DFT results

| formula | symmetry | case | functional | calculated density [g cm⁻³] |
|---|---|---|---|---|
| ScAlB2O6 | C2/c | no spin | r2SCAN+U | 3.90 |